DFT results

intermetallic Hf2V3W (R-3m) | r²SCAN | n(Hf 5d) per atom summed over filled states: 3.1 | mean energy of the filled hafnium 5d states measured from the Fermi level: -1.30 eV | n(V 3d) per atom summed over filled states: 3.9 | mean energy of the filled vanadium 3d states measured from the Fermi level: -1.13 eV | n(W 5d) per atom summed over filled states: 5.3 | mean energy of the filled tungsten 5d states measured from the Fermi level: -1.82 eV
zinc sulfide ZnS2 (Pa-3) | r²SCAN | n(Zn 3d) per atom summed over filled states: 10 | occupied Zn 3d band center relative to the valence band maximum: -6.97 eV | n(S 3p) per atom summed over filled states: 4.7 | occupied S 3p band center relative to the valence band maximum: -4.04 eV
calcium niobium fluoride CaNbF6 (C2/m) | r²SCAN | n(Nb 4d) per atom summed over filled states: 2.5 | occupied Nb 4d band center relative to the valence band maximum: -5.79 eV | n(F 2p) per atom summed over filled states: 5.6 | occupied F 2p band center relative to the valence band maximum: -6.64 eV
cerium nickel phosphide CeNi2P2 (I4/mmm) | r²SCAN | n(Ce 5d) per atom summed over filled states: 2.5 | n(Ce 4f) per atom summed over filled states: 1.1 | mean energy of the filled cerium 4f states measured from the Fermi level: -0.58 eV | n(Ni 3d) per atom summed over filled states: 8.9 | mean energy of the filled nickel 3d states measured from the Fermi level: -2.38 eV | n(P 3p) per atom summed over filled states: 3.6
Cs5TaO4F2 (Amm2) | r2SCAN+rVV10 | n(F 2p) per atom summed over filled states: 5.8 | occupied F 2p band center relative to the valence band maximum: -1.72 eV
SrY3Al8 (P3m1) | r²SCAN | n(Y 4d) per atom summed over filled states: 2.2 | mean energy of the filled yttrium 4d states measured from the Fermi level: -1.79 eV | n(Al 3p) per atom summed over filled states: 2.3 | mean energy of the filled aluminum 3p states measured from the Fermi level: -2.92 eV
Rb3SbSe3 (P213) | r2SCAN+rVV10 | n(Rb 4p) per atom summed over filled states: 6.0 | occupied Rb 4p band center relative to the valence band maximum: -10.39 eV | n(Sb 5s) per atom summed over filled states: 1.7 | occupied Sb 5s band center relative to the valence band maximum: -8.32 eV | n(Sb 5p) per atom summed over filled states: 2.7 | n(Se 4p) per atom summed over filled states: 5.0
Mn5S8 (C2/m) | r²SCAN | n(Mn 3d) per atom summed over filled states: 5.3 | mean energy of the filled manganese 3d states measured from the Fermi level: -3.68 eV | n(S 3p) per atom summed over filled states: 4.7 | mean energy of the filled sulfur 3p states measured from the Fermi level: -3.69 eV